First-principles data

| compound | symmetry | system | theory | result |
|---|---|---|---|---|
| W$_2$TaZrC$_4$ | No. 12 | - | optB88-vdW | average volume per atom 11.3 Å³ per atom |
| MgSr$_2$SO$_6$ | No. 225 | - | PBEsol | Voigt–Reuss–Hill shear modulus 103.0 GPa; aggregate Young's modulus Y (VRH) 251.8 GPa; elastic modulus C$_{11}$ 254.2 GPa; elastic modulus C$_{12}$ 99.05 GPa; elastic modulus C$_{44}$ 124.7 GPa |
| InPt$_2$Ti$_2$Sb | No. 122 | +1.2% biaxial strain in the (001) plane | HSE06 | lattice strain Δd/d$_0$ of the (001) planes -1.249 % |
| AlGa$_3$Se$_3$S | No. 156 | - | r2SCAN+D3(BJ) | heat of formation -0.74 eV per atom |